Q: What does HSE06 give for SrCaNCl (11-20) (R3m) (film thickness 11.2 Å)?
A: The computed direct band gap is 1.880 eV.

Task: estimate the LDA result for Co2NiAl (100) (I-4m2) (film thickness 5.4 Å).
Answer: net magnetic moment μ 0.69 μB per atom

Task: estimate the rVV10 result for a nanosheet of TaW4S8Se2 (Cm) (1-layer).
Answer: WF 5.68 eV

Q: What does PBEsol give for Y2AsSb (P63/mmc) (remark: without LO-TO splitting)?
A: The highest-frequency Γ mode without LO–TO splitting is 198 cm^-1.

Q: What does r2SCAN give for Hf2Zr3N5 (I4/mmm)?
A: The ΔHf is -1.92 eV per atom.

Task: estimate the PBEsol result for the point defect Sr(Y) in cubic Laves phase YCo2 (Fd-3m) (doped with 25% strontium).
Answer: lattice parameter a 7.121 Å, ⟨dNN⟩ (dopant site, 16-fold coordination) 3.012 Å and relative change in volume per atom 2.582 %

Q: What does r2SCAN give for Fe2PtNi (100) (I4/mmm) (film thickness 7.3 Å)?
A: The WF is 4.66 eV.

Task: estimate the r2SCAN result for Be3Cd12AsSe14 (I-4).
Answer: lattice parameter a 9.385 Å and lattice parameter c 17.70 Å

Task: estimate the optB86b-vdW result for the point defect Vac(Sn)^{0} (9-fold site) in SrPdSn3 (I4mm) (periodic cell with 25 atoms).
Answer: DOS within ~0.4 eV of EF 0.381 states/eV per atom

Q: What does HISS give for Sn2Ge3Se2Te3 (11-20) (R3m) (film thickness 8.3 Å)?
A: The electron affinity (EA) is 3.97 eV.

Q: What does r2SCAN give for Pt5Se7Te3 (Cm)?
A: The DOS within ~0.4 eV of EF is 0.282 states/eV per atom.

Task: estimate the PBEsol result for Be4Sn4P6BiSb (P1) (remark: doubtful: it relaxed to a cell whose proportions differ from the given one's by over 8%).
Answer: ΔHf -0.11 eV per atom

Q: What does PBEsol give for the point defect Pb(As) in tantalum arsenide (I41md) (1 in every 18 substituted)?
A: The ΔE_sub is 3.37 eV.

Task: estimate the GW (G₀W₀@r²SCAN) result for the point defect S(Te) (site 2 of 2) in Ba4SeTe3 (Pmmm) (1 in every 12 substituted).
Answer: computed widest DOS gap near the Fermi level EF 2.674 eV and computed HOMO-LUMO gap 2.674 eV

Q: What does BEEF-vdW give for the point defect Vac(Au)^{0} in AuCu3 (I4/mmm) (periodic cell with 32 atoms)?
A: The DOS within ~0.4 eV of EF is 0.299 states/eV per atom.

Q: What does PBEsol give for AuCu5AgIn2 (Cm)?
A: The bulk modulus B is 132 GPa.

Q: What does PBEsol give for Rb2CaZn2Se4 (C2/m)?
A: The computed Eg is 1.76 eV.

Task: estimate the PBEsol+DMFT result for FeNiGa2 (P4/mmm).
Answer: largest lasting magnetic moment of any d shell in the paramagnetic regime 0.463 Bohr magnetons and largest equal-time local magnetic moment of any d shell 1.766 Bohr magnetons

Q: What does r2SCAN give for BeHg3Te4 (Amm2)?
A: The ΔHf is -0.20 eV per atom.

Q: What does r2SCAN give for BeCN2 (I-4m2) (remark: doubtful)?
A: The harmonic average of the effective mass of holes over crystal directions is 0.759 m_e.

Q: What does HSE06 give for a slab cut parallel to the (001) plane of silver(I) chloride (about 8 Å thick, with sodium in place of the outermost silver)?
A: The computed Eg is 3.51 eV.

Task: estimate the rMS-RPBEl result for the (10-10) surface of TaIrRh (P63/mmc) (7.6 Å film) (remark: doubtful: it includes the strain energy of another functional's geometry).
Answer: surface energy σ 2.45 J m-2

Task: estimate the HSE03 result for Ta15PbW16 (I4mm).
Answer: DOS within ~0.4 eV of EF 0.608 states/eV per atom

Task: estimate the r2SCAN result for the point defect Vac(N)^{0} (site 1 of 2) in YHf5N6 (C2/m) (periodic cell with 36 atoms).
Answer: mean radial displacement of the defect's first coordination shell (positive outward) 0.024 Å and largest host-atom relaxation distance 0.057 Å

Task: estimate the PBEsol result for Ti2NbPd (110) (P4/mmm) (film thickness 6.7 Å).
Answer: surface energy σ 2.20 J m-2

Q: What does rev-vdW-DF2 give for the (100) surface of BaCuAs (I41md) (6.6 Å film)?
A: The WF is 3.37 eV.

Task: estimate the r2SCAN result for the point defect Au(Ni) in CaNi2Cu4 (I4/mmm) (1 in every 8 substituted).
Answer: DOS within ~0.4 eV of EF 0.561 states/eV per atom

Q: What does HLE16 give for the (100) surface of Zn3SSe2 (I-4m2) (7.8 Å film)?
A: The electron affinity (EA) is 4.26 eV.

Task: estimate the HSE06 result for the point defect Vac(Rh)^{0} (site 1 of 3) in Ir2Rh3 (P-1) (periodic cell with 30 atoms).
Answer: DOS within ~0.4 eV of EF 0.839 states/eV per atom

Q: What does BEEF-vdW give for calcium metavanadate (110) (C2/c) (film thickness 14.0 Å)?
A: The computed Eg is 3.03 eV.

Task: estimate the PBEsol result for the point defect Sb(W) in TaWSe4 (P-6m2) (1 in every 4 substituted).
Answer: DOS within ~0.4 eV of EF 0.492 states/eV per atom

Task: estimate the HSE06 result for the point defect As(i)^{0} in Na2AgAsS4 (I-4) (vs. pure elements, 32 atoms/cell) (remark: doubtful: it includes the strain energy of another functional's geometry).
Answer: formation energy 1.71 eV